Computed values

GGA-PBEsol run on SrPd2CdAl (space group I-4m2) finished: ΔH_f = -0.53 eV per atom
HSE run on La2BiAlO6 (space group I4/m) finished: ΔH_f = -2.71 eV per atom
GGA-PBEsol run on Hf4MgN2S (space group P-6m2) finished: ΔH_f = -1.36 eV per atom
WC run on cubic perovskite RbPbCl3 (space group Pm-3m) finished: ΔH_f = -1.58 eV per atom